Compound; System; Functional; Remark; Shortest adsorbate-to-substrate Mo–Si bond distance [angstrom]; Shortest bond between an Mo atom of the adsorbate and an Mo atom of the surface [angstrom]; Shortest adsorbate-to-substrate O–Si bond distance [angstrom]; Intramolecular Mo–O bond length of the adsorbed species [angstrom]
MoO adsorbed on Si-terminated Mo3Si(110) precovered with 11.8 O per nm²; slab cell with a surface area of 1.35 nm²; rev-vdW-DF2; "the surface itself rearranges; the layer rearranges into a higher form than its reference, and a lower one may exist; the layer has a lower arrangement that the search missed"; 2.37; 2.86; 1.68; 1.91